DFT results

r²SCAN gives a dilute Cu dopant in C1 Nb1 Ta1 (space group P3m1, #156) a copper heat of solution of 2.76 eV, an E_sol(Cu) at the solubility limit of 2.76 eV, a Cu-induced volume change per dopant atom of -3.1 Å3 and a change in heat of solution ΔH_sol on going from the elemental reference to saturation of 0.00 eV.
r²SCAN gives Al7 Cu24 Sb1 (space group Pm-3m, #221) a volumetric mass density of 7.72 g cm⁻³, a formation energy with respect to competing phases of 35 meV/atom, an atomization energy per atom of 3.93 eV atom⁻¹ and a DOS(EF) of 0.25 per eV per atom.
r²SCAN gives H4 In1 Na1 (space group Cmcm, #63) an average volume per atom of 15 Å³ per atom.
r2SCAN+rVV10 gives F2 O2 Sn3 (space group Pnma, #62) a calculated direct band gap of 0.99 eV.
r²SCAN gives Al1 Ga2 Sc1 (space group P4/mmm, #123) a heat of formation of -0.5 eV atom⁻¹.
GGA-PBEsol predicts that Li4 Lu5 N20 Zr10 (space group C2/m, #12) has a volumetric mass density of 7.25 g cm⁻³, a formation energy with respect to competing phases of 88 meV/atom and a DOS(EF) of 0.17 per eV per atom.
r²SCAN gives Al1 C4 N1 Si4 (space group Pmc21, #26) a shear modulus of elasticity of 184 GPa and a Young's modulus of elasticity of 433 GPa.
r2SCAN+rVV10 gives the (10-11) surface of Sr10V6O25 (space group P-6) a surface formation energy of 0.9 J/m².